Simulation summary

| formula | space group | functional | result |
|---|---|---|---|
| Pt₁₂In₃Sn | P4/mmm | r²SCAN | second-order elastic constant C11 292 GPa; second-order elastic constant C12 187 GPa; second-order elastic constant C13 183 GPa; second-order elastic constant C33 292 GPa; second-order elastic constant C44 81.0 GPa; second-order elastic constant C66 82.6 GPa |
| C₁₇H₁₁NdO₁₁ | P1̄ | r2SCAN+rVV10 | second-order elastic constant C44 14.4 GPa; second-order elastic constant C55 27.2 GPa; second-order elastic constant C66 18.2 GPa; second-order elastic constant C14 -1.3 GPa; second-order elastic constant C15 -5.9 GPa; second-order elastic constant C16 9.2 GPa |